{"formula": "fluorinated (-111) facet of m-HfO₂ carrying 18.3 F per nm²", "case": "one impact of a neutral 75 eV Ar atom, normal incidence, aimed 0.1 Å from the highest atom (F), path passing 0.08 Å from F 1.8 Å above the top and 0.69 Å from Hf at the top, slab at 0 K", "xc": "r2SCAN molecular dynamics", "remark": "not checked against measurements; one trajectory, not a mean", "count of broken slab bonds among the remaining atoms after relaxation": 20, "newly formed bond count in the slab among the atoms that remain, after relaxation": 11}
{"formula": "p(2×2)-reconstructed Si(100) (initially bare, buckled dimers) after an uptake of 13.5 F atoms nm⁻²", "case": "one impact of a neutral 75 eV Ar atom, normal incidence, aimed 0.1 Å from the highest Si atom, on a line passing 1.30 Å from an F 0.8 Å above the top and 1.50 Å from an F 0.6 Å above the top, slab at 0 K", "xc": "RPBE molecular dynamics", "remark": "not checked against measurements; one trajectory, not a mean", "count of broken slab bonds among the remaining atoms after relaxation": 5, "newly formed bond count in the slab among the atoms that remain, after relaxation": 9}
{"formula": "one-layer-thick 2D WSe₂", "case": "one impact of a neutral 25 eV Xe atom, incident along the normal, aimed at a point 0.1 Å from the highest W atom, on a line that passes 1.84 Å from Se at the top and 1.87 Å from Se at the top, slab at 0 K", "xc": "r2SCAN molecular dynamics", "remark": "not checked against measurements; one trajectory, not a mean", "number of broken bonds remaining in the slab": 0.00}